We ran r2SCAN with spin–orbit coupling on InSr2SbTe5 [Cmc2_1] and found that its SOC-induced valence-band spin splitting is 67 meV, its spin splitting Δ_CB is 14 meV and its k-linear conduction-band spin-splitting coefficient is 0.70 eV Å.
We ran r2SCAN+rVV10 on C9H16N2O3 [P-1] and found that its bulk/shear modulus ratio is 2.08, its P-wave velocity V_P is 4.20 km s⁻¹, its transverse acoustic velocity is 2.27 km s⁻¹, its average sound velocity is 2.53 km s⁻¹, its Debye temp. is 376 K and its κ_min is 1.2 W m-1 K-1.
We ran r2SCAN+rVV10 on VUBa3S6 [R-3c] and found that its splitting between the top valence band and the next same-spin band is 0.00 eV.
When Ag3PtBa4 [Pmm2] is calculated with DFT (r2SCAN), the perceptual lightness L* is 72, the CIELAB red-green coordinate a* is 4, the b* is 2 and the C* is 4.